Simulation summary

Si(100)-(2×1) with every dimer capped by one OH and one H, the OH groups aligned on one side of the row, F atom (bonded to Si of the surface; one of 2 alike) of reacted SF6 (split into F4S (with no bond to the surface) and 2 × F (on Si)), areal coverage of 0.85 per square nanometer | PBEsol ΔSCF on r2SCAN+rVV10 geometries (remark: its lab check passed, but had no case like this; other products may be lower) | E_B(F 1s) (adsorbate-free surface E_vac = 0, calibrated to one experimental line): 690.09 eV
gas-phase dissociation GaF3(NCMe) → GaF2(NCMe) + F, NCMe: acetonitrile | ωB97M-V//ωB97X-D3(BJ) (remark: not checked against measurements) | dissociation energy at 0 K: 5.59 eV
HCHO adsorbed on the Hf/N-terminated HfN(100) surface | RPBE//rev-vdW-DF2 (remark: the same calculation in rev-vdW-DF2 missed its lab check; the program warned about an electronic state) | adsorption energy ΔE_ads (exothermic negative): -1.87 eV | formation energy taking CH4(g), H2O(g) and H2(g) as reference states: 0.50 eV
low-density amorphous InGaZnO4 (5.53 g/cm³), O atom (bonded to 2 In, 1 Ga and 1 Zn at 1.87 to 2.53 Å), quenched, defect-free, sample ID 4 | LAK on r2SCAN geometries (remark: such values missed their lab check; a learned potential made the glass) | ¹⁷O quadrupolar coupling constant C_Q: 3.55 MHz
an interstitial N2 molecule in amorphous Ga-Zn oxide (Ga:Zn = 5:1), charge 0, as an N2 molecule, with N bonded to no metal, and N bonded to Zn at 2.44 Å | r2SCAN (remark: a learned potential made the glass) | nitrogen–nitrogen bond length: 1.094 Å | highest harmonic wavenumber of the defect with the host atoms frozen: 2382 1/cm | average Bader charge of those N atoms: -0.05 e
gas-phase dissociative electron attachment e⁻ + Si(SiMe3)F2 → SiF2 + SiMe3⁻ | B2GP-PLYP-D3(BJ)//ωB97X-D3(BJ) (remark: not checked against measurements) | thermochemical threshold at 0 K: 0.66 eV
a-In–Ga–Zn–O with cation ratio In:Ga:Zn = 5:1:6, O atom (neighbours In at 2.09 Å (which has 4 O), In at 2.15 Å (5 O), In at 2.21 Å (5 O), In at 2.44 Å (6 O); 1.77 Å from the defect) at an O vacancy (charge +2; the missing O was bonded to 4 In; nearest metals In at 1.7 Å, In at 2.1 Å, In at 2.3 Å, In at 2.5 Å and Zn at 3.2 Å), broadened by 1 eV, energy scale aligned to the experimental peak of ZnO | r2SCAN with a full core hole (remark: such values missed their lab check; a learned potential made the glass; includes a lasting rearrangement of the glass) | location of the 5th of 5 maxima in the O K-edge absorption cross-section: 544.5 eV
bare W(110), reaction Hthd → thd* + H* (by O-H scission; Hthd = 2,2,6,6-tetramethyl-3,5-heptanedione (enol)), 1.48 nm² cell | RPBE//r2SCAN+rVV10 (remark: r2SCAN+rVV10 missed its lab check on barriers) | reaction barrier from the adsorbed state: 0.96 eV | ΔE_TS (vs. separated reactants): 1.10 eV